Simulation summary

| Formula | Space group | Case | Functional | Calculated gap between the highest occupied and lowest unoccupied levels [eV] |
|---|---|---|---|---|
| Pb4SSe3 | Imm2 | neutral selenium monovacancy (V_Se) (site 1 of 2), supercell size: 32 atoms | DFT (LDA) | 0.000 |